Q: What does optB88-vdW give for the (001) surface of TaNO (C2/m) (19.2 Å film) (remark: doubtful: it includes the strain energy of another functional's geometry)?
A: The surface energy σ is 1.28 J m⁻².

Task: estimate the DFT (r2SCAN) result for the (11-20) surface of MgNi4P2 (R-3m) (7.5 Å film).
Answer: surface energy σ 1.53 J m⁻²

Q: What does r2SCAN+D3(BJ)-ATM give for a (101) slab of Rb₂VCl₄Br₂ (#139) (11.5-Å-thick slab)?
A: The surface energy σ is 0.11 J m⁻².

Q: What does hybrid DFT (HSE06) give for a (100) slab of Ca₂Pd₂Ag (#71) (6.7-Å-thick slab) (remark: doubtful: it includes the strain energy of another functional's geometry)?
A: The surface energy σ is 0.92 J m⁻².

Q: What does DFT-LDA give for a (11-20) slab of ordered Cd₀.₅Hg₀.₅S (#160) (4.1-Å-thick slab)?
A: The surface energy σ is 0.47 J m⁻².

Task: estimate the MS-B86bl result for a (101) slab of Mg₄GaSn₅ (#123) (9.9-Å-thick slab) (remark: doubtful: it includes the strain energy of another functional's geometry).
Answer: surface energy σ 0.59 J m⁻²

Q: What does SevenNet-l3i5 (machine-learned potential) give for a (001) slab of ScPtAl (#62) (3.8-Å-thick slab)?
A: The surface energy σ is 1.32 J m⁻².

Task: estimate the r2SCAN+rVV10 result for a (101) slab of Sc₅Pt₄Zn (#123) (13.0-Å-thick slab).
Answer: surface energy σ 2.11 J m⁻²